Simulation summary

Compound  Space group  Case  Method  Remark  Result
Rb2UO4  I4/mmm  -  DFT-PBEsol  -  volume 18.6 Å3/atom
(11-20)-oriented Ir$_{2}$PdNi surface  R-3m, No. 166  d$_{slab}$ = 8.1 Å  vdW-DF-cx  doubtful: it includes the strain energy of another functional's geometry  surface formation energy 3.22 J m⁻²
Hf$_{2}$Sn$_{2}$S$_{5}$Se$_{3}$  P3m1, No. 156  I atom occupying a S lattice site (IS) (site 4 of 5), 1-in-15 replacement  rVV10  -  calculated gap between the highest occupied and lowest unoccupied levels 0.000 eV
PtPdSi  P4/nmm, No. 129  neutral antisite Pt on the Pd sublattice (PtPd), 24-atom host supercell, chemical potentials taken from the elemental phases  DFT-HSE06  doubtful: it includes the strain energy of another functional's geometry  energy of formation 0.20 eV
(100)-oriented TaMo$_{3}$ surface  C2/m, No. 12  d$_{slab}$ = 7.9 Å  vdW-DF3-opt2  -  work function φ 4.33 eV
Cd4S3Te  P-4m2  -  DFT-HSE06  -  calculated widest DOS gap near the Fermi level E$_{F}$ 1.405 eV; calculated gap between the highest occupied and lowest unoccupied levels 1.405 eV
La8Zn  I4/mmm  -  DFT-HSE06  doubtful: it includes the strain energy of another functional's geometry  E$_{form}$ 0.02 eV/atom
Mn2Cr3AlS8  R-3m  neutral Mn-on-Cr antisite, 28-atom cell, from the pure elements  SOGGA11  doubtful: it includes the strain energy of another functional's geometry  energy of formation 0.43 eV
Sr2NiCu  R3m  (11-20) surface, 4.2 Å film  HISS  -  calculated band gap 0.00 eV
HgPbTe$_{2}$  P4/mmm, No. 123  -  DFT (LDA)  -  alloy formation enthalpy from the Fm-3m parent compounds PbTe and HgTe 60.99 meV/atom; Hill shear modulus 18.52 GPa; Young's modulus E in the Hill approximation 50.22 GPa; S-wave velocity of the polycrystalline material 1.401 km s⁻¹; elastic Debye temperature θ$_{D}$ 152.5 K
SnGe$_{5}$C$_{2}$  Cm, No. 8  Si atom occupying a C lattice site (SiC) (next to 2 Ge and 2 Sn), 1-in-8 replacement  DFT-PBEsol  doubtful: it relaxed to a cell whose proportions differ from the given one's by over 8%  energy of substitution -0.77 eV
Co4Pt4Ni  I4/mmm  -  vdW-DF-C09  -  density of states N(E) averaged over approximately E$_{F}$ ± 0.2 eV 0.982 states/eV per atom; spin polarization near the Fermi level -39.90 %; largest local spin magnetic moment μ$_{spin}$ 1.758 Bohr magnetons
NaZnP  P6$_{3}$/mmc, No. 194  Ga atom occupying a Zn lattice site (GaZn), 1-in-8 replacement  DFT-r2SCAN  -  energy of substitution 1.20 eV
Al (aluminium)  I4/mmm, No. 139  Cd on a lattice site (CdAl), 1-in-36 replacement  DFT-r2SCAN  -  a-axis length 2.820 Å; c-axis length 4.042 Å; ⟨d$_{NN}$⟩ (dopant site, 12-fold coordination) 2.884 Å; relative change in mean atomic volume 1.279 %
MgZnO$_{2}$  Pmmn, No. 59  -  rigid-ion Morse (force field)  -  volume 9.3 Å3/atom
MgLa$_{2}$Ni$_{3}$Sb$_{4}$  P-4m2, No. 115  -  MS-B86bl  -  density of states N(E) averaged over approximately E$_{F}$ ± 0.4 eV 0.369 states/eV per atom